Calculated properties

Formula, Space group, Case, Theory, Remark, Result
"substrate-free HfO₂ film with a thickness of 4 cation layers, cut parallel to the (010) plane of the polar Pca21 crystal", -, "polar axis c, with 2 H2O taken up on each face per 26 Å² cell", one-shot HSE06 on r2SCAN+rVV10 orbitals and geometries, the same calculation in r2SCAN+rVV10 missed its lab check; the bare film is only metastable, ΔE_ads per H₂O vs. the bare slab (exothermic if negative) -1.633 eV
gaseous Re(CH3CH(CH3)O)Cl4, -, -, PW6B95-D3(BJ)//ωB97X-D3(BJ), "the singlet is spin-contaminated, so the true gap may be twice this; strong spin-orbit coupling is left out", singlet–triplet gap (ES − ET) 26.5 kJ mol⁻¹
amorphous In-Ga oxide (In:Ga = 3:1), -, "In atom (bonded to 4 O and 1 H; to 5 O without the defect; 2.03 Å from the defect) at an O vacancy with one H 2.3 Å away (charge -1; as H on metal; the missing O was bonded to 4 In; the metals nearest to the vacant site are Ga at 1.6 Å, In at 2.2 Å, In at 2.3 Å, In at 2.6 Å and In at 3.7 Å)", r2SCAN, "not checked against measurements; a learned potential made the glass; it may ionize in a larger cell; metals trap two of the electrons, and in HSE06 such forms are almost never as stable as charge +1; without the cell's charged background, about 0.2 eV higher per unit of positive charge; with the core hole its sign may differ", initial-state In 1s core-level binding energy shift relative to the In average in the defect-free film 0.53 eV; defect-induced initial-state shift in the In 1s binding energy of the same atom 0.29 eV
hexagonal Ta₅N₆, P6₃/mcm, "Ta-site Sc, the lowest of the inequivalent sites", r2SCAN, -, Bader charge on Sc 1.86 e; Sc magnetic moment 0 μ_B; trace of the relaxation volume tensor 1.1 Å³; shortest scandium-nitrogen distance 2.16 Å
4H-SiC, -, "C-site Re, 4H polytype, quasi-cubic (k) C site, charge +3, Re relaxed off the site, no free-carrier scattering, 1e20 defects/cm³, 300 K, relaxation-time approximation", r2SCAN + T-matrix and Boltzmann transport, this method missed its lab check on dopants that give free carriers; the defect's scattering is probably a little low, phonon frequency at 50% cumulative lattice thermal conductivity 2.1 THz; phonon mean-free-path threshold below which 50% of heat conduction occurs 820 nm
adsorbate-free wurtzite-structure ZnO(101̄0), -, "ordered monolayer of the sulfonic acid C18H38O3S (R-SO3H → RSO3* + H*, R = octadecyl, H* on a surface anion), 2.98 molecules per nm², 1 per cell", rev-vdW-DF2, this kind of calculation missed its lab check; such changes were mostly too negative, "work function change upon coating (vacuum level shift, no band bending) 0.03 eV"
tetragonal GaAlSb₂, P4̄m2, "Co interstitial defect, an ordered alloy", r2SCAN+rVV10, a lower state may be missing, "N_unpaired (q = +1) 2; N_unpaired (q = 0) 1; on-site magnetic moment of Co in the +1 charge state, integrated over the PAW sphere 1.85 μ_B; on-site magnetic moment of Co in the 0 charge state, integrated over the PAW sphere 1.23 μ_B"
the gas-phase protolysis Nb(CH3)3Cl2 + CH3OH → Nb(CH3O)(CH3)2Cl2 + CH4, -, -, transition-state theory with Eckart tunneling on ωB97M-V//ωB97X-D3(BJ), this method missed its lab check on rates, "log₁₀ reaction probability per collision (100 °C, high-pressure limit) -10.3; log₁₀ reaction probability per collision (200 °C, high-pressure limit) -9.4; log₁₀ reaction probability per collision (300 °C, high-pressure limit) -8.7; log₁₀ reaction probability per collision (400 °C, high-pressure limit) -8.2"
an O vacancy with added H near the interface of Al2O3 on As-terminated In0.5Ga0.5As(001), -, "5.2 Å into the amorphous Al2O3 from interface 1, the upper As-terminated (001) face of In0.5Ga0.5As against Al2O3", HISS, one site in one model; not checked against measurements, energy required to remove the H atom to a free neutral atom at fixed defect charge +1 3.58 eV
amorphous In-Zn mixed oxide with a molar In-to-Zn ratio of 1:3, -, "Zn atom (with a share of the trapped electrons; neighbours O at 1.92, 1.95 and 2.33 Å; nearest metal In at 2.51 Å; 2.68 Å from the defect) at interstitial H (charge -1; as a hydroxyl; nearest metals Zn at 2.5 Å, Zn at 2.6 Å, Zn at 2.7 Å, Zn at 2.7 Å and In at 2.9 Å)", r2SCAN ΔSCF, "not checked against measurements; a learned potential made the glass; it may ionize in a larger cell; metals trap two of the electrons, and in HSE06 such forms are almost never as stable as charge +1; includes a lasting rearrangement of the glass; without the cell's charged background, about 0.2 eV higher per unit of positive charge", Zn 2p binding energy relative to the average for zinc in the defect-free film 0.23 eV
"thermal ALD of RuAl on Al/Ru-terminated RuAl(110) from [RuCl2(CO)3]2, then Al(CH3CH(CH2)CH3)3", -, "doses: 10 Pa for 2 s then 100 Pa for 10 s, with 5 s purges", a mean-field microkinetic model on r2SCAN+rVV10//rev-vdW-DF2 (worse than guessing on published processes), "this model missed its lab check; growth from the precursor alone may be false; the model has no sink for the precursor's carbon, so any that stays limits growth; the slab's lower magnetic state isn't used; self-limited growth, off the film's composition, with solid C favoured; the amount may depend on the film's assumed reach; the cycles swing, perhaps falsely, and their mean is taken", net Al GPC at 200 °C 5.0 atoms/nm²; net Ru GPC at 200 °C 1.8 atoms/nm²
"free-standing ZrO₂ slab (parent phase: monoclinic P21/c, orientation: (001), cation layers: 6)", -, "2×1 cell, bare, doped with 2 Y for Zr and 1 O vacancy per 54 Å² cell, dopants in the middle layers", LDA on r2SCAN+rVV10 geometries, not checked against measurements; the doped film is only metastable, "doping reaction energy (reactant: bixbyite Y₂O₃, by-product: monoclinic ZrO₂) 0.342 eV per Y; doping-induced change in vacuum-level offset (absolute value) 0.05 eV"
wurtzite GaN, P63mc, "Ca on Ga's site, charge +1, spin 1, about Cs symmetry, nucleus: Ga with 4 N at 1.93 to 1.95 Å, 3.4 Å from the atom with the most spin, mean of 2 alike", PBEsol on HSE06 geometries, -, ⁶⁹Ga quadrupolar coupling constant CQ -2.69 MHz; net unpaired spin inside the atomic Voronoi polyhedron -0.001 electrons
"SiH₃SiH₂ on Cl-precovered (5.7 nm⁻²) Ni-terminated δ-Ni₂Si(100), b<a<c", -, 1.05 nm² cell, rev-vdW-DF2, "the layer rearranges into a higher form than its reference, and a lower one may exist; an adsorbate has partly split", q_ads (Bader) 0.43 e; adsorption-induced work function shift Δφ -0.47 eV; highest harmonic wavenumber of the adsorbate 2164 1/cm
Al–O bond cleavage in AlF₂(H₂O)-OAl(OH)₂(H₂O) (a cluster model of Al₂O₃) by HCl in aqueous solution, -, "3 further explicit waters, etchant at 1 mol/L, its parts already together, a path on which the metal first binds the new group", ωB97M-V/C-PCM//B3LYP-D4, "this method missed its lab check; the change with temperature is unreliable; the metal has fewer neighbors than in many solids, so may react far more easily than its film; the metal may hold too few waters; ωB97M-V's barriers on metals are below measured ones; forms with a further bridge, which can be much lower, were left out", log10 of the pseudo-first-order Eyring rate constant per bond in s⁻¹ at 80 °C and 1 mol/L preassociated etchant 3.9
alpha-Al2O3, R-3c, "Te on O's site, net spin 1 μB at charge +3 and 0 μB at charge +2, in a metastable form at charge +2", HSE06, one charge is never the lowest (negative U), ε(+3/+2) − Ev 3.59 eV; Ec − ε(+3/+2) 4.53 eV